Simulation summary

At the optPBE-vdW level, a (001) slab of NbMo₂ [I4/mmm] (14.3 Å film) shows a work function φ of 4.11 eV.
According to HISS, a sheet of TeAsCl [P63mc] (2 layers) has a calculated E_g^dir of 1.127 eV and an orientationally averaged effective hole mass (harmonic average) of 0.805 m_0.
At the hybrid DFT (HSE06) level, a (101) slab of PdTl₂ [I4/mcm] (6.5 Å film) (remark: doubtful: it includes the strain energy of another functional's geometry) shows a surface formation energy of 0.51 J/m².
According to optB88-vdW, Lu substituting for La in BaLa2MnS5 [I4/mcm] (1 in 8) (remark: not the ground state) has a total magnetic moment per cell of 20 μ_B and a largest on-site spin moment of 3.932 μ_B.
According to PET-OMAD-S (machine-learned potential), Ba₂TeSe [P4/mmm] has an atomic volume of 33.5 Å³/atom.
According to WC, a neutral Hg vacancy (next to 2 S and 2 Te) in MgHg₂STe₂ [Cm] (36-atom cell, from the pure elements) (remark: doubtful: it includes the strain energy of another functional's geometry) has a defect formation enthalpy ΔH_f of 1.71 eV.
According to MACE-MPA-0+D3(BJ) (machine-learned potential), K₃Rb₅Pd₄S₄Se₄ [P1] has a G_VRH of 14.66 GPa, a VRH-averaged elastic modulus E of 38.00 GPa, an ω_max(Γ) of the simulation cell of 317.6 cm⁻¹, a mixing energy relative to Rb₂PdSSe and K₂PdSSe in the Cm structure of 4.583 meV per atom, a Hill-averaged Poisson ratio of 0.296 and a v_L (polycrystal) of 3.375 km s⁻¹.
At the DFT (r2SCAN) level, Pb incorporated on the Ag sublattice (site 2 of 2) in Ag₂SbAlTe₄ [I4̄] (1 in 10) (remark: doubtful) shows a ΔE_sub of 0.75 eV.
At the DFT (PBEsol) level, the (001) surface of IrBiTe [P213] (9.8 Å film) (remark: doubtful) shows a work function φ of 4.54 eV.
According to DFT (r2SCAN), Na3HCl2 [P-3m1] has an atomic volume of 19.7 Å³/atom.
At the hybrid DFT (HSE06) level, Al incorporated on the Ga sublattice (site 3 of 4) in In₄Ga₄P₃As₅ [P3m1] (1 in 12) shows a calculated largest eigenvalue gap in the neighborhood of the Fermi level of 0.681 eV and a calculated E_LUMO − E_HOMO of 0.681 eV.
According to PET-OMat-S (machine-learned potential), Sn incorporated on the As sublattice (site 1 of 4) in In₅AlN₂As₄ [P3m1] (1 in 12) has a ΔE_sub of 1.22 eV.
According to DFT (r2SCAN), a neutral Sn-on-Ge antisite defect (site 5 of 6) in SnGe₃ [P3m1] (32-atom cell, Sn-rich) has a defect formation enthalpy ΔH_f of 0.20 eV.
At the DFT (r2SCAN) level, In substituting for Sb in Zr6VSb2 [P31m] (1 in 6) shows a density of states within about 0.4 eV of the Fermi energy of 0.837 states/eV per atom.
According to hybrid DFT (HSE06), As incorporated on the Si sublattice in Ir₃NiSi₂ [P4̄m2] (1 in 8) has a density of states within about 0.4 eV of the Fermi energy of 0.375 states/eV per atom.
At the DFT (r2SCAN) level, Pb₂VO₄ [I4/mmm] shows a density of states within about 0.4 eV of the Fermi energy of 0.240 states/eV per atom, a spin polarization near the Fermi level of 97.80 % and a largest on-site spin moment of 0.918 μ_B.
At the hybrid DFT (HSE06) level, a neutral Hg vacancy (site 3 of 3) in Cd2Hg3STe4 [Cm] (30-atom cell) shows a calculated largest eigenvalue gap in the neighborhood of the Fermi level of 0.495 eV and a calculated E_LUMO − E_HOMO of 0.000 eV.
At the MS-PBEl level, Se incorporated on the In sublattice in CuAu-ordered copper indium disulfide [P4̄m2] (1 in 8) shows a total magnetic moment per cell of 0.999 μ_B and a largest on-site spin moment of 0.171 μ_B.
According to DFT (PBEsol), Cd incorporated on the Mg sublattice (site 2 of 2) in Mg₄NiZn [Fmmm] (1 in 16) has a unit-cell edge length a of 9.004 angstrom, a unit-cell parameter b of 9.002 angstrom, a unit-cell parameter c of 10.79 angstrom, a mean dopant–neighbour distance over the 13 closest atoms of 3.037 angstrom and a relative change in volume per atom of -0.304 %.
According to SevenNet-l3i5 (machine-learned potential), the neutral Cl self-interstitial in W₆PCl₁₇ [Imm2] (24-atom cell, from the pure elements) (remark: doubtful: it includes the strain energy of another functional's geometry) has a defect formation enthalpy ΔH_f of 0.92 eV.
According to PET-MAD-S 1.6 (machine-learned potential), HfZrTiN₂ [Cm] has a G_VRH of 119.1 GPa, a VRH-averaged elastic modulus E of 295.0 GPa, an ω_max(Γ) of the simulation cell of 594.9 cm⁻¹, a mixing energy relative to Zr₂TiN₂ and Hf₂TiN₂ in the C2/m structure of 0.664 meV per atom, a Hill-averaged Poisson ratio of 0.238 and a v_L (polycrystal) of 6.335 km s⁻¹.
According to hybrid DFT (HSE06), Zn incorporated on the Co sublattice in Mg₂CrCo₃S₈ [R3̄m] (1 in 6) (remark: not the ground state; doubtful: it includes the strain energy of another functional's geometry) has a ΔE_sub of 1.26 eV.
At the PBEsol+DMFT level, PbSb2O6-type manganese(II) antimonate shows a largest long-lived d-shell local moment in the paramagnetic state of 4.886 μ_B and a max. d-shell μ_inst of 4.897 μ_B.
At the vdW-DF3-opt1 level, a neutral La vacancy (3-fold site) in La₈As₅P [I4̄] (28-atom cell, from the pure elements) (remark: doubtful: it includes the strain energy of another functional's geometry) shows a defect formation enthalpy ΔH_f of 2.06 eV.